First-principles data

r2SCAN meta-GGA run on GaB3Sb4 (Amm2) finished: G_VRH = 63.50 GPa, VRH Young's modulus = 152.3 GPa, VRH Poisson's ratio = 0.199, hardness (Vickers, empirical estimate) = 9.588 GPa, polycrystalline longitudinal sound velocity = 5.352 km s⁻¹, speed of sound (shear waves, polycrystal) = 3.280 km s⁻¹
MACE-MPA-0 (machine-learned potential) run on Pb2FeN2 (No. 139) finished: average volume per atom = 17.4 Å^3/atom
PET-MAD-S 1.6+D3(BJ) (machine-learned potential) run on w-BN (P63mc), +1% uniaxial strain along [0001] finished: energy difference ΔE with respect to the unstrained lattice = 1.907 meV/atom, uniaxial tensile stress (negative in compression) = 10.15 GPa
PET-MAD-S 1.6 (machine-learned potential) run on PbZrO3 (No. 38), (100) biaxial strain, ε = -3% finished: energy difference ΔE with respect to the unstrained lattice = 24.41 meV/atom, mean in-plane stress (negative in compression) = -9.713 GPa